According to r²SCAN+rVV10, FrMgI3 [P63/mmc] has an elastic constant C11 of 29.7 GPa, an elastic constant C12 of 9.9 GPa, an elastic constant C13 of 5.1 GPa, an elastic constant C33 of 37.0 GPa and an elastic constant C44 of 2.5 GPa.

At the r²SCAN level, CuMg5O6 [C2/m] shows an elastic constant C11 of 302 GPa, an elastic constant C12 of 90.0 GPa, an elastic constant C13 of 76.2 GPa, an elastic constant C22 of 375 GPa, an elastic constant C23 of 77.2 GPa and an elastic constant C33 of 353 GPa.

According to r²SCAN, BaZnIn [C2/m] has an elastic constant C11 of 46.5 GPa, an elastic constant C12 of 17.0 GPa, an elastic constant C13 of 9.9 GPa, an elastic constant C22 of 61.9 GPa, an elastic constant C23 of 20.2 GPa and an elastic constant C33 of 44.3 GPa.

At the r²SCAN+U level, Bi17W3O34 [P1] shows an elastic constant C11 of 73.4 GPa, an elastic constant C12 of 29.7 GPa, an elastic constant C13 of 32.1 GPa, an elastic constant C22 of 98.7 GPa, an elastic constant C23 of 38.2 GPa and an elastic constant C33 of 95.2 GPa.